Relaxed structures from a DFT study of O on S's site at the Zn core of the 30° Shockley partial in ZnS (F-43m)

They can include metastable forms and reference structures, such as a clean host or a free molecule. Learned potentials proposed many of the starting structures, and made any amorphous part.

The defect in the perfect supercell (OS287Zn288), relaxed in r2SCAN:
576
Lattice="19.8046 -18.672 0 19.8046 18.672 0 0 0 15.2456" pbc="T T T"
S 19.798 -16.344 -0.001
Zn 21.999 -15.563 -0.001
S 15.405 -13.233 -0.002
S 22.005 -13.228 -0.001
Zn 17.604 -12.451 -0.001
Zn 24.206 -12.447 -0.001
S 11.004 -10.118 0
S 17.606 -10.116 -0.001
S 24.212 -10.112 -0.002
Zn 13.204 -9.337 0
Zn 19.807 -9.336 -0.001
S 13.205 -7.002 0
S 19.809 -7.001 0
Zn 8.802 -6.225 0
Zn 15.406 -6.222 0
Zn 22.01 -6.223 0
S 8.8 -3.89 0
S 15.406 -3.887 0
S 22.016 -3.888 0
Zn 4.391 -3.114 0
Zn 11.001 -3.11 0
Zn 17.608 -3.109 0
Zn 24.219 -3.113 0.001
S 4.396 -0.779 -0.001
S 11.001 -0.775 -0.001
S 17.605 -0.774 0
S 24.211 -0.779 0
Zn 6.597 0.001 -0.001
Zn 13.202 0.006 0
Zn 19.808 0.001 0.001
S 6.6 2.337 -0.001
S 13.201 2.341 -0.001
S 19.805 2.336 0.001
S 26.41 2.33 0
Zn 8.8 3.12 -0.001
Zn 15.401 3.123 0
Zn 22.008 3.111 0.001
Zn 28.613 3.1 0.001
S 22.006 5.446 0.001
S 28.611 5.435 0
S 8.804 5.456 -0.001
Zn 17.603 6.228 0
Zn 24.208 6.221 0.001
Zn 30.809 6.219 0
S 17.602 8.562 0
S 24.206 8.556 0.001
Zn 19.804 9.336 0.001
Zn 26.408 9.331 0.001
S 19.801 11.67 0
S 26.406 11.666 0.001
Zn 22.002 12.447 0
Zn 15.392 12.456 0
S 21.993 14.781 -0.001
S 31.903 -3.887 1.829
Zn 18.704 -15.56 1.905
S 18.706 -13.226 1.905
S 25.305 -13.226 1.905
Zn 14.305 -12.452 1.904
Zn 20.906 -12.447 1.905
S 14.305 -10.117 1.905
S 20.909 -10.112 1.905
S 27.507 -10.113 1.905
Zn 9.904 -9.339 1.906
Zn 16.506 -9.336 1.905
Zn 23.11 -9.334 1.904
Zn 29.705 -9.329 1.907
S 9.903 -7.004 1.906
S 16.507 -7.001 1.905
S 23.114 -6.999 1.904
S 29.709 -6.999 1.903
Zn 12.104 -6.224 1.906
Zn 18.708 -6.221 1.905
Zn 25.316 -6.221 1.903
Zn 31.91 -6.215 1.901
S 5.495 -3.892 1.905
S 12.103 -3.889 1.906
S 18.711 -3.886 1.906
S 25.346 -3.888 1.893
Zn 7.697 -3.113 1.906
Zn 14.305 -3.109 1.906
Zn 20.914 -3.111 1.906
Zn 27.564 -3.12 1.872
Zn 34.101 -3.118 1.901
S 1.089 -0.781 1.902
S 7.699 -0.778 1.905
S 14.303 -0.774 1.905
S 20.91 -0.777 1.907
S 27.523 -0.789 1.895
S 34.106 -0.781 1.903
Zn 29.735 -0.05 1.873
Zn 3.292 -0.003 1.904
Zn 9.899 0.003 1.905
Zn 16.504 0.006 1.906
Zn 23.112 -0.002 1.907
Zn 36.302 -0.001 1.907
S 3.296 2.332 1.904
S 9.9 2.338 1.904
S 16.502 2.342 1.906
S 23.108 2.333 1.907
S 29.719 2.296 1.893
S 36.308 2.333 1.906
Zn 5.497 3.111 1.905
Zn 12.1 3.122 1.904
Zn 18.705 3.115 1.907
Zn 25.311 3.107 1.907
Zn 31.909 3.102 1.903
S 18.703 5.449 1.906
S 25.309 5.442 1.907
S 31.91 5.437 1.904
S 12.1 5.457 1.902
Zn 7.7 6.226 1.906
Zn 20.905 6.224 1.907
Zn 27.511 6.215 1.907
Zn 14.295 6.251 1.898
S 14.287 8.59 1.885
S 20.903 8.559 1.907
S 27.509 8.551 1.907
Zn 16.496 9.343 1.901
Zn 23.105 9.334 1.907
S 16.494 11.678 1.901
S 23.102 11.669 1.907
Zn 25.304 12.445 1.907
Zn 18.695 12.453 1.902
S 18.669 14.786 1.886
Zn 20.878 15.557 1.898
S 19.804 -16.338 3.811
Zn 22.004 -15.56 3.811
S 15.406 -13.225 3.811
S 22.005 -13.226 3.811
Zn 17.606 -12.446 3.811
Zn 24.206 -12.448 3.811
S 11.005 -10.119 3.811
S 17.607 -10.112 3.811
S 24.206 -10.114 3.811
Zn 13.205 -9.337 3.811
Zn 19.808 -9.333 3.811
Zn 26.407 -9.336 3.811
S 13.206 -7.002 3.811
S 19.811 -6.998 3.811
S 26.409 -7.003 3.811
Zn 8.801 -6.226 3.812
Zn 15.406 -6.221 3.811
Zn 22.013 -6.222 3.81
Zn 28.61 -6.229 3.809
S 8.798 -3.891 3.812
S 15.408 -3.886 3.812
S 22.026 -3.888 3.808
S 28.622 -3.896 3.803
S 35.197 -3.887 3.809
Zn 4.388 -3.115 3.809
Zn 11 -3.111 3.811
Zn 17.61 -3.107 3.813
Zn 24.234 -3.116 3.801
Zn 30.821 -3.121 3.772
S 4.394 -0.78 3.81
S 11 -0.776 3.811
S 17.606 -0.772 3.813
S 24.22 -0.782 3.809
S 30.818 -0.789 3.803
S 37.406 -0.777 3.811
Zn -0.004 0 3.811
Zn 6.596 -0.002 3.81
Zn 13.201 0.005 3.811
Zn 19.809 0.002 3.813
Zn 26.424 -0.012 3.806
Zn 33.014 -0.001 3.809
S 6.598 2.333 3.811
S 13.2 2.341 3.81
S 19.806 2.336 3.813
S 26.416 2.323 3.809
S 33.011 2.332 3.811
Zn 8.799 3.112 3.811
Zn 15.399 3.125 3.809
Zn 22.009 3.111 3.814
Zn 28.622 3.088 3.802
Zn 35.21 3.113 3.811
S 8.8 5.446 3.811
S 22.006 5.446 3.813
S 28.614 5.427 3.808
S 15.395 5.462 3.805
Zn 10.999 6.227 3.811
Zn 17.599 6.23 3.81
Zn 24.208 6.22 3.813
Zn 30.811 6.218 3.81
S 11 8.561 3.811
S 17.596 8.565 3.808
S 24.206 8.555 3.813
Zn 13.198 9.345 3.808
Zn 19.799 9.339 3.81
Zn 26.408 9.329 3.814
S 13.196 11.679 3.808
S 19.796 11.674 3.809
S 26.405 11.665 3.813
Zn 21.998 12.448 3.81
Zn 15.398 12.452 3.81
S 21.988 14.783 3.805
Zn 17.595 15.561 3.808
Zn 18.705 -15.559 5.717
S 18.705 -13.225 5.717
S 25.305 -13.227 5.717
Zn 14.306 -12.447 5.717
Zn 20.906 -12.447 5.717
S 14.307 -10.113 5.717
S 20.907 -10.112 5.717
S 27.506 -10.115 5.717
Zn 9.904 -9.341 5.717
Zn 16.507 -9.333 5.717
Zn 23.107 -9.335 5.717
S 9.903 -7.006 5.717
S 16.509 -6.998 5.717
S 23.11 -7.001 5.717
S 29.707 -7.003 5.717
Zn 12.104 -6.224 5.717
Zn 18.71 -6.22 5.717
Zn 25.312 -6.225 5.717
Zn 31.904 -6.216 5.717
S 5.49 -3.892 5.717
S 12.103 -3.889 5.717
S 18.718 -3.885 5.717
S 25.324 -3.892 5.716
S 31.899 -3.884 5.717
Zn 7.693 -3.115 5.717
Zn 14.304 -3.108 5.717
Zn 20.924 -3.112 5.716
Zn 27.527 -3.119 5.717
Zn 34.1 -3.111 5.718
S 1.096 -0.779 5.717
S 7.697 -0.78 5.717
S 14.302 -0.773 5.717
S 20.915 -0.777 5.717
S 27.519 -0.786 5.718
S 34.109 -0.777 5.717
Zn 3.297 -0.002 5.717
Zn 9.898 0 5.717
Zn 16.503 0.009 5.717
Zn 23.119 -0.006 5.718
Zn 29.721 -0.016 5.718
Zn 36.308 0.001 5.717
S 3.299 2.333 5.717
S 9.899 2.334 5.717
S 16.499 2.346 5.717
S 23.113 2.33 5.717
S 29.717 2.319 5.717
S 36.309 2.335 5.717
Zn 5.499 3.111 5.717
Zn 12.099 3.115 5.717
Zn 18.702 3.117 5.717
Zn 25.317 3.102 5.717
Zn 31.912 3.108 5.717
S 12.099 5.449 5.717
S 25.312 5.437 5.717
S 31.911 5.443 5.717
S 18.699 5.452 5.717
Zn 7.7 6.224 5.717
Zn 14.298 6.233 5.717
Zn 20.902 6.226 5.717
Zn 27.516 6.207 5.717
S 27.511 8.545 5.717
S 14.296 8.568 5.717
S 20.899 8.561 5.717
Zn 9.901 9.336 5.717
Zn 16.498 9.341 5.717
Zn 23.102 9.335 5.717
S 16.497 11.675 5.717
S 23.099 11.671 5.717
Zn 25.302 12.445 5.717
Zn 18.698 12.451 5.717
S 18.693 14.784 5.718
Zn 20.896 15.559 5.718
S 19.804 -16.338 7.623
Zn 22.004 -15.56 7.623
S 15.406 -13.225 7.623
S 22.005 -13.226 7.623
Zn 17.606 -12.446 7.623
Zn 24.206 -12.448 7.623
S 11.005 -10.119 7.624
S 17.607 -10.112 7.623
S 24.206 -10.114 7.623
Zn 13.205 -9.337 7.624
Zn 19.808 -9.333 7.624
Zn 26.407 -9.336 7.623
S 13.206 -7.002 7.623
S 19.811 -6.998 7.623
S 26.409 -7.003 7.623
Zn 8.801 -6.226 7.622
Zn 15.406 -6.221 7.623
Zn 22.013 -6.222 7.624
Zn 28.61 -6.228 7.625
S 8.798 -3.891 7.622
S 15.408 -3.886 7.622
S 22.026 -3.887 7.625
S 28.622 -3.895 7.631
S 35.198 -3.887 7.626
Zn 4.388 -3.115 7.626
Zn 11 -3.111 7.623
Zn 17.61 -3.107 7.621
Zn 24.234 -3.116 7.632
S 4.394 -0.78 7.624
S 11 -0.776 7.623
S 17.606 -0.772 7.621
S 24.22 -0.782 7.626
S 30.818 -0.789 7.632
S 37.406 -0.777 7.623
Zn -0.004 0 7.623
Zn 6.596 -0.002 7.623
Zn 13.201 0.005 7.623
Zn 19.809 0.002 7.621
Zn 26.424 -0.012 7.629
Zn 33.014 -0.001 7.625
S 6.598 2.333 7.623
S 13.2 2.341 7.624
S 19.806 2.336 7.621
S 26.416 2.323 7.626
S 33.011 2.332 7.623
Zn 8.799 3.112 7.623
Zn 15.399 3.125 7.625
Zn 22.008 3.111 7.621
Zn 28.622 3.088 7.632
Zn 35.21 3.113 7.623
S 8.8 5.446 7.623
S 22.006 5.446 7.621
S 28.614 5.427 7.626
S 15.395 5.462 7.629
Zn 10.999 6.227 7.623
Zn 17.599 6.23 7.624
Zn 24.208 6.22 7.621
Zn 30.811 6.218 7.624
S 11 8.561 7.623
S 17.596 8.565 7.625
S 24.206 8.555 7.621
Zn 13.198 9.345 7.626
Zn 19.799 9.339 7.624
Zn 26.408 9.329 7.621
S 13.196 11.679 7.626
S 19.796 11.674 7.626
S 26.405 11.665 7.622
Zn 21.998 12.448 7.624
Zn 15.398 12.452 7.625
S 21.988 14.783 7.63
Zn 17.595 15.561 7.627
Zn 30.821 -3.121 7.663
Zn 18.704 -15.56 9.528
S 18.706 -13.226 9.529
S 25.305 -13.226 9.529
Zn 14.305 -12.452 9.53
Zn 20.906 -12.447 9.529
S 14.305 -10.117 9.529
S 20.909 -10.112 9.529
S 27.507 -10.113 9.528
Zn 9.904 -9.339 9.528
Zn 16.506 -9.336 9.529
Zn 23.11 -9.334 9.53
Zn 29.705 -9.329 9.527
S 9.903 -7.004 9.528
S 16.507 -7.001 9.529
S 23.114 -6.999 9.53
S 29.709 -6.999 9.531
Zn 12.104 -6.224 9.528
Zn 18.708 -6.221 9.528
Zn 25.316 -6.221 9.53
Zn 31.91 -6.215 9.534
S 5.495 -3.892 9.529
S 12.103 -3.889 9.528
S 18.711 -3.886 9.527
S 25.346 -3.887 9.541
Zn 7.697 -3.113 9.529
Zn 14.305 -3.109 9.528
Zn 20.914 -3.111 9.527
Zn 34.101 -3.117 9.534
S 1.089 -0.781 9.532
S 7.699 -0.778 9.529
S 14.303 -0.774 9.528
S 20.91 -0.777 9.527
S 27.523 -0.789 9.541
S 34.106 -0.781 9.531
Zn 3.292 -0.003 9.53
Zn 9.899 0.003 9.529
Zn 16.504 0.006 9.528
Zn 23.112 -0.001 9.528
Zn 36.303 -0.001 9.527
S 3.296 2.332 9.53
S 9.901 2.338 9.53
S 16.502 2.342 9.529
S 23.108 2.333 9.527
S 29.72 2.296 9.541
S 36.308 2.333 9.528
Zn 5.497 3.111 9.529
Zn 12.1 3.122 9.53
Zn 18.705 3.115 9.528
Zn 25.311 3.107 9.527
Zn 31.909 3.102 9.531
S 18.703 5.449 9.528
S 25.309 5.442 9.527
S 31.91 5.437 9.53
S 12.1 5.457 9.532
Zn 7.7 6.226 9.528
Zn 20.905 6.224 9.527
Zn 27.511 6.215 9.527
Zn 14.295 6.251 9.537
S 14.287 8.591 9.548
S 20.903 8.559 9.527
S 27.509 8.551 9.528
Zn 16.496 9.343 9.533
Zn 23.105 9.334 9.527
S 16.493 11.677 9.534
S 23.102 11.669 9.528
Zn 25.304 12.445 9.528
Zn 18.695 12.452 9.533
S 18.669 14.786 9.549
Zn 20.878 15.557 9.537
S 31.903 -3.887 9.606
Zn 27.564 -3.12 9.562
Zn 29.735 -0.05 9.562
S 19.798 -16.344 11.435
Zn 21.999 -15.563 11.435
S 15.404 -13.233 11.435
S 22.005 -13.228 11.435
Zn 17.604 -12.451 11.435
Zn 24.206 -12.447 11.435
S 11.004 -10.118 11.434
S 17.606 -10.116 11.435
S 24.212 -10.112 11.435
Zn 13.204 -9.337 11.435
Zn 19.807 -9.336 11.435
Zn 26.413 -9.332 11.436
S 13.205 -7.002 11.434
S 19.809 -7.001 11.434
S 26.416 -6.998 11.436
Zn 8.802 -6.225 11.434
Zn 15.406 -6.222 11.434
Zn 22.01 -6.223 11.434
Zn 28.613 -6.218 11.441
S 8.8 -3.89 11.434
S 15.406 -3.887 11.434
S 22.016 -3.888 11.433
Zn 4.391 -3.114 11.435
Zn 11.001 -3.11 11.434
Zn 17.608 -3.108 11.433
Zn 24.219 -3.113 11.433
S 4.396 -0.779 11.435
S 11.001 -0.775 11.434
S 17.605 -0.774 11.434
S 24.211 -0.779 11.434
S 37.389 -0.786 11.437
Zn 6.597 0.001 11.435
Zn 13.202 0.006 11.434
Zn 19.807 0.001 11.433
Zn 26.413 -0.004 11.438
Zn 33.005 -0.008 11.441
Zn 39.593 -0.007 11.437
S 6.6 2.337 11.435
S 13.201 2.341 11.435
S 19.805 2.336 11.434
S 26.41 2.33 11.434
S 33.008 2.323 11.436
Zn 8.8 3.12 11.435
Zn 15.401 3.123 11.434
Zn 22.008 3.111 11.433
Zn 28.613 3.1 11.433
Zn 35.208 3.104 11.436
S 22.006 5.446 11.433
S 28.611 5.435 11.433
S 8.804 5.456 11.435
S 15.399 5.459 11.436
Zn 11.002 6.243 11.437
Zn 17.603 6.228 11.435
Zn 24.208 6.221 11.433
Zn 30.809 6.219 11.434
S 11.003 8.58 11.436
S 17.602 8.562 11.434
S 24.206 8.556 11.433
Zn 19.804 9.336 11.434
Zn 26.408 9.331 11.434
S 19.801 11.67 11.435
S 26.406 11.666 11.434
Zn 22.002 12.447 11.435
Zn 15.392 12.456 11.434
S 21.993 14.781 11.436
S 28.687 -3.89 11.475
S 35.128 -3.887 11.479
S 30.834 -0.854 11.476
Zn 13.187 9.397 11.457
S 13.174 11.745 11.478
Zn 17.542 15.554 11.458
Zn 30.944 -3.208 11.663
Zn 18.687 -15.577 13.34
S 18.7 -13.239 13.34
S 25.314 -13.216 13.34
Zn 14.305 -12.451 13.34
Zn 20.9 -12.454 13.34
S 14.305 -10.117 13.34
S 20.906 -10.118 13.34
S 27.532 -10.086 13.34
Zn 9.904 -9.339 13.34
Zn 16.506 -9.336 13.34
Zn 23.107 -9.337 13.34
Zn 29.734 -9.277 13.339
S 9.903 -7.004 13.34
S 16.507 -7.001 13.34
S 23.111 -7.002 13.34
S 29.76 -6.93 13.34
Zn 12.104 -6.223 13.34
Zn 18.708 -6.222 13.34
Zn 25.312 -6.223 13.34
Zn 31.906 -5.938 13.34
S 5.496 -3.892 13.34
S 12.103 -3.889 13.34
S 18.71 -3.887 13.34
S 25.32 -3.89 13.34
O 31.907 -3.89 13.34
Zn 33.837 -3.207 13.34
Zn 7.697 -3.112 13.34
Zn 14.304 -3.109 13.34
Zn 20.913 -3.111 13.339
Zn 27.52 -3.12 13.34
S 34.058 -0.852 13.34
S 1.091 -0.781 13.34
S 7.699 -0.777 13.34
S 14.303 -0.774 13.34
S 20.908 -0.777 13.34
S 27.514 -0.783 13.34
Zn 3.293 -0.001 13.34
Zn 9.9 0.004 13.34
Zn 16.504 0.006 13.34
Zn 23.109 -0.001 13.34
Zn 29.719 -0.01 13.34
Zn 36.263 -0.045 13.34
S 3.3 2.335 13.34
S 9.901 2.339 13.34
S 16.502 2.342 13.34
S 23.108 2.333 13.34
S 29.712 2.321 13.34
S 36.291 2.3 13.34
Zn 5.501 3.119 13.34
Zn 12.101 3.122 13.34
Zn 18.705 3.114 13.34
Zn 25.309 3.109 13.34
Zn 31.909 3.105 13.34
S 18.704 5.449 13.34
S 25.308 5.443 13.34
S 31.909 5.44 13.34
S 12.101 5.458 13.34
Zn 7.71 6.247 13.34
Zn 14.299 6.245 13.34
Zn 20.906 6.224 13.34
Zn 27.511 6.216 13.34
S 14.298 8.582 13.339
S 20.904 8.558 13.34
S 27.509 8.551 13.34
Zn 16.504 9.344 13.34
Zn 23.106 9.334 13.34
S 16.497 11.675 13.34
S 23.104 11.668 13.34
Zn 18.697 12.445 13.34
Zn 25.305 12.445 13.34
S 18.681 14.779 13.34
Zn 20.886 15.557 13.34
Zn 30.944 -3.208 15.017
Zn 26.413 -9.332 15.243
S 26.416 -6.998 15.243
Zn 28.612 -6.218 15.238
S 28.687 -3.89 15.204
S 35.128 -3.887 15.202
S 30.834 -0.854 15.205
S 37.389 -0.786 15.243
Zn 26.413 -0.004 15.242
Zn 33.005 -0.008 15.239
Zn 39.593 -0.007 15.243
S 33.008 2.323 15.243
Zn 35.208 3.104 15.244
S 15.399 5.459 15.244
Zn 11.002 6.243 15.243
S 11.003 8.58 15.243
Zn 13.187 9.397 15.222
S 13.174 11.745 15.202
Zn 17.542 15.554 15.223
